DFT results

SrBaGe (space group Pnma) | r²SCAN | B/G 1.74 | vl 3.32 km s⁻¹ | shear wave velocity 1.90 km s⁻¹ | mean acoustic wave velocity 2.11 km s⁻¹ | T_Debye 189 K | minimum lattice contribution to the thermal conductivity 0.36 W/mK
C9H13NOS2 (space group P21/m) | r2SCAN+rVV10 | B/G 2.11 | vl 3.58 km s⁻¹ | shear wave velocity 1.93 km s⁻¹ | mean acoustic wave velocity 2.15 km s⁻¹ | T_Debye 305 K | minimum lattice contribution to the thermal conductivity 0.94 W/mK
BiSn3Au4 (space group Cmmm) | r²SCAN (remark: metallic, and in good metals electrons carry most of the heat) | B/G 5.92 | vl 2.89 km s⁻¹ | shear wave velocity 1.07 km s⁻¹ | mean acoustic wave velocity 1.22 km s⁻¹ | T_Debye 126 K | minimum lattice contribution to the thermal conductivity 0.34 W/mK
NiZnF4 (space group P-1) | r2SCAN+U | B/G 2.53 | vl 5.22 km s⁻¹ | shear wave velocity 2.66 km s⁻¹ | mean acoustic wave velocity 2.98 km s⁻¹ | T_Debye 396 K | minimum lattice contribution to the thermal conductivity 1.2 W/mK
Ti3MnB4 (space group Pmmm) | r²SCAN (remark: metallic, and in good metals electrons carry most of the heat) | B/G 1.20 | vl 9.48 km s⁻¹ | shear wave velocity 5.96 km s⁻¹ | mean acoustic wave velocity 6.57 km s⁻¹ | T_Debye 915 K | minimum lattice contribution to the thermal conductivity 2.6 W/mK
AgIBr (space group P-1) | r2SCAN+rVV10 | B/G 3.63 | vl 2.18 km s⁻¹ | shear wave velocity 0.98 km s⁻¹ | mean acoustic wave velocity 1.10 km s⁻¹ | T_Debye 105 K | minimum lattice contribution to the thermal conductivity 0.24 W/mK
PaCs2F7 (space group C2/c) | r²SCAN | B/G 2.57 | vl 3.06 km s⁻¹ | shear wave velocity 1.55 km s⁻¹ | mean acoustic wave velocity 1.74 km s⁻¹ | T_Debye 196 K | minimum lattice contribution to the thermal conductivity 0.49 W/mK
AlZnIr2Co2Ti2 (space group P-4m2) | r²SCAN (remark: metallic, and in good metals electrons carry most of the heat) | B/G 2.38 | vl 5.43 km s⁻¹ | shear wave velocity 2.82 km s⁻¹ | mean acoustic wave velocity 3.15 km s⁻¹ | T_Debye 396 K | minimum lattice contribution to the thermal conductivity 1.1 W/mK
Al3Sc9O2 (space group P-3m1) | r²SCAN (remark: metallic, and in good metals electrons carry most of the heat) | B/G 1.58 | vl 7.09 km s⁻¹ | shear wave velocity 4.15 km s⁻¹ | mean acoustic wave velocity 4.60 km s⁻¹ | T_Debye 520 K | minimum lattice contribution to the thermal conductivity 1.2 W/mK
Ta3Ru4Zn (space group P4/mmm) | r²SCAN (remark: metallic, and in good metals electrons carry most of the heat) | B/G 2.34 | vl 5.41 km s⁻¹ | shear wave velocity 2.82 km s⁻¹ | mean acoustic wave velocity 3.16 km s⁻¹ | T_Debye 381 K | minimum lattice contribution to the thermal conductivity 1.0 W/mK
AuInS2 (space group R-3m) | r²SCAN | B/G 4.37 | vl 3.70 km s⁻¹ | shear wave velocity 1.55 km s⁻¹ | mean acoustic wave velocity 1.75 km s⁻¹ | T_Debye 181 K | minimum lattice contribution to the thermal conductivity 0.46 W/mK
Zn5Au2La (space group Immm) | r²SCAN (remark: metallic, and in good metals electrons carry most of the heat) | B/G 3.92 | vl 3.56 km s⁻¹ | shear wave velocity 1.55 km s⁻¹ | mean acoustic wave velocity 1.76 km s⁻¹ | T_Debye 197 K | minimum lattice contribution to the thermal conductivity 0.53 W/mK